Calculated properties

Within GGA-PBEsol, LiSrN [#107] (remark: without LO-TO splitting) is found to have a highest phonon wavenumber at q = 0 (without LO–TO splitting) of 588 cm-1.

Within SevenNet-0 (machine-learned potential), ZnNaCsS2 [#15] (remark: doubtful: the cell is unstable against strain in DFT) is found to have an incompressibility of 30 GPa.